DFT results

| crystal | space group | case | functional | remark | result | experimental value |
|---|---|---|---|---|---|---|
| ordered Hf$_{0.5}$Zr$_{0.5}$GeO$_{4}$ | I$\bar{4}$m2, tetragonal | - | DFT-PBEsol | - | atomic volume 11.7 Å^3/atom | - |
| TiNiAl$_{2}$ | Cmcm, orthorhombic | in the ScNiAl$_{2}$ lattice | HISS | - | calculated bandgap energy 0.00 eV | - |
| β-MoGe2 | I4/mmm | -1.2% uniaxial strain along [100] | rSCAN | - | calculated bandgap energy 0.00 eV | unstrained MoGe2 (phase not stated): band gap = 0 eV (metallic, no gap) |
| ordered Ti$_{4}$FeZn$_{0.5}$Cd$_{0.5}$ | I4/mmm, tetragonal | -0.75% uniaxial strain parallel to [001] | TASK | - | average DOS within approximately ±0.4 eV of the Fermi level 0.611 states/eV per atom | - |
| RuCo$_{3}$Al$_{4}$ | P4/mmm, tetragonal | - | DFT-PBEsol | - | atomic volume 11.8 Å^3/atom | - |
| Ag$_{3}$AuSe$_{2}$ | R32, rhombohedral | - | DFT-PBEsol | without LO-TO splitting | highest optical phonon frequency at Γ 237 1/cm | - |
| Cr$_{2}$RhAu$_{5}$ | I4/mmm, tetragonal | - | DFT-PBEsol | - | net magnetization 1.01 μ_B/atom | - |
| NbS | Pnma | on the lattice of VS | HSE12 | - | average DOS within approximately ±0.4 eV of the Fermi level 0.335 states/eV per atom | - |
| ordered Sr$_{0.5}$Ca$_{0.5}$B$_{2}$C$_{2}$ | I422, tetragonal | - | DFT-r2SCAN | - | reciprocal of the direction-averaged inverse hole effective mass 0.513 m₀; maximum phonon frequency at Γ (simulation cell) 1271 1/cm; excess enthalpy over a mechanical mixture of I4/mcm CaB$_{2}$C$_{2}$ and I4/mcm SrB$_{2}$C$_{2}$ 12.54 meV atom⁻¹ | - |
| CaNi3Al2 | P6/mmm | at 2 GPa | DFT-r2SCAN | - | calculated bandgap energy 0.00 eV | - |
| Ta2CrMn2Co | C2/m | - | PBEsol+DMFT | - | largest long-lived d-shell local moment in the paramagnetic state 0.353 Bohr magnetons; largest instantaneous d-shell moment m$_{inst}$ 1.999 Bohr magnetons; quasiparticle mass enhancement 1/Z 1.327 | - |
| SiC | Cmmm | +2.25% shear strain between [010] and [100] | r2SCAN+D3(BJ) | - | avg. NN distance r$_{NN}$ 1.620 angstrom; min. C–1NN distance 1.370 angstrom; maximum distance from C to its first-shell neighbors 1.370 angstrom | - |
| MgSiF6 | Fm-3m | - | DFT-PBEsol | - | enthalpy of formation -3.36 eV atom⁻¹ | - |
| Sc$_{6}$Sn$_{2}$C | Fm$\bar{3}$m, cubic | - | DFT-HSE06 | without LO-TO splitting | highest optical phonon frequency at Γ 513 1/cm | - |
| AuI | Cmme, orthorhombic | - | optB88-vdW | without LO-TO splitting | highest optical phonon frequency at Γ 189 1/cm | - |
| Zn$_{3}$MoN$_{4}$ | Pmn2$_{1}$, orthorhombic | (001)-plane biaxial strain: -3% | PBEsol+U | - | calculated bandgap energy 2.36 eV | - |